## GeMg$_4$O$_8$Si [No. 156], Va$_{\mathrm{Mg}}^{0}$ defect (site 2 of 2), 28-atom supercell, referenced to the pure elements
r²SCAN+D3(BJ) results
remark: doubtful: it includes the strain energy of another functional's geometry
formation energy: 11.35 eV

## Ge7Si [Amm2], neutral Ge vacancy (site 1 of 5), 32-atom cell, Si-rich
PBEsol results
remark: doubtful
formation energy: 2.75 eV

## Pb2Si3C5 [C2], neutral C vacancy (site 2 of 3), 30-atom cell, from the pure elements
PET-MAD-S 1.6 (machine-learned potential) results
formation energy: 0.22 eV

## monoclinic Ga$_2$S$_3$, Li$_{\mathrm{i}}^{0}$ defect, 30-atom cell, Ga-rich growth conditions
PET-OMat-S (machine-learned potential) results
formation energy: -1.81 eV